Simulation summary

At the RPBE on r2SCAN+rVV10 geometries level, a w-Al0.67Sc0.33N(0001) capacitor (Mo(110) electrodes, shorted, V = 0) (8 cation planes thick, ordered alloy with zigzag chains of the rarer cation, bcc Mo strained to fit the film, single domain, with 1/3 F added for each outermost cation at its top interface) (remark: not checked against measurements; an interface reacted; such voltages were far off in lab checks, mostly with the wrong sign) shows a built-in voltage Vbi (top minus bottom electron barrier, D = 0) of 0.03 V. According to r2SCAN+rVV10, a polar orthorhombic Hf0.5Zr0.5O2(111) thin film (space group Pca2_1) with iridium (111) top and bottom electrodes shorted together (6 cation planes thick, ordered alloy, fcc Ir strained to fit the film, abrupt single-domain model, polarization counted from cubic fluorite, with 1/2 F added for each outermost cation at its top interface) (remark: not checked against measurements; such voltages were far off in lab checks, mostly with the wrong sign) has a built-in voltage Vbi (top minus bottom electron barrier, D = 0) of 0.13 V. At the LDA on r2SCAN+rVV10 geometries level, a zero-bias junction of FE Hf0.5Zr0.5O2(001) (Pca2_1) with Ti-terminated TiN(111) on both sides (8 cation planes thick, ordered alloy, rock-salt TiN strained to fit the film, abrupt single-domain model, polarization counted from cubic fluorite, with 1/2 O added for each outermost cation at its top interface) (remark: not checked against measurements; electrons in the film probably pin an interface's barrier; such voltages were far off in lab checks, mostly with the wrong sign) shows a built-in voltage Vbi (top minus bottom electron barrier, D = 0) of 0.04 V. At the PBEsol on r2SCAN+rVV10 geometries level, a shorted metal-ferroelectric-metal structure of Pca2_1 Hf0.5Zr0.5O2(001) with W(110) as top and bottom electrodes (8 cation planes thick, ordered alloy, bcc W strained to fit the film, abrupt single-domain model, polarization counted from cubic fluorite, with 1/2 F added for each outermost cation at its top interface) (remark: not checked against measurements; such voltages were far off in lab checks, mostly with the wrong sign) shows a built-in voltage Vbi (top minus bottom electron barrier, D = 0) of -0.04 V. According to LDA on r2SCAN+rVV10 geometries, a shorted metal-ferroelectric-metal structure of Pca2_1 HfO2(001) with Mo(110) as top and bottom electrodes (8 cation planes thick, bcc Mo strained to fit the film, abrupt single-domain model, polarization counted from cubic fluorite, with 1/2 O removed and 1/2 N added for each outermost cation at its top interface) (remark: not checked against measurements; such voltages were far off in lab checks, mostly with the wrong sign) has a built-in voltage Vbi (top minus bottom electron barrier, D = 0) of -0.25 V. At the r2SCAN+rVV10 level, WZ AlN(0001) between (0001)-oriented ruthenium plates with no voltage across them (8 cation planes thick, hcp Ru strained to fit the film, abrupt single-domain model, with 1 N added for each outermost cation at its top interface) (remark: not checked against measurements; such voltages were far off in lab checks, mostly with the wrong sign) shows a built-in voltage Vbi (top minus bottom electron barrier, D = 0) of 0.10 V. At the PBEsol on r2SCAN+rVV10 geometries level, a shorted metal-ferroelectric-metal structure of Pca2_1 ZrO2(001) with W(110) as top and bottom electrodes (8 cation planes thick, bcc W strained to fit the film, abrupt single-domain model, polarization counted from cubic fluorite, with 1/2 O removed and 1/2 N added for each outermost cation at its top interface) (remark: not checked against measurements; such voltages were far off in lab checks, mostly with the wrong sign) shows a built-in voltage Vbi (top minus bottom electron barrier, D = 0) of -0.28 V. According to PBEsol on r2SCAN+rVV10 geometries, a shorted capacitor of polar (Pca21) Hf0.5Zr0.5O2 (001) on Ti-ended TiN(111) and under Au(111) (8 cation planes thick, ordered alloy, rock-salt TiN and fcc Au strained to fit the film, abrupt single-domain model, polarization counted from cubic fluorite) (remark: not checked against measurements; an electrode reconstructed; such voltages were far off in lab checks, mostly with the wrong sign) has a built-in voltage Vbi (top minus bottom electron barrier, D = 0) of 1.93 V. According to TASK on r2SCAN+rVV10 geometries, a shorted parallel-plate capacitor made of (0001)-oriented WZ Al0.67Sc0.33N and (111)-oriented, titanium-terminated TiN electrodes (8 cation planes thick, ordered alloy with zigzag chains of the rarer cation, rock-salt TiN strained to fit the film, abrupt single-domain model, with 1 N removed and 1 O added for each outermost cation at its top interface) (remark: not checked against measurements; the electrode is strained by up to 5.6%; a band edge is near the Fermi level in r2SCAN+rVV10, so carriers may spill into the film; such voltages were far off in lab checks, mostly with the wrong sign) has a built-in voltage Vbi (top minus bottom electron barrier, D = 0) of -0.58 V.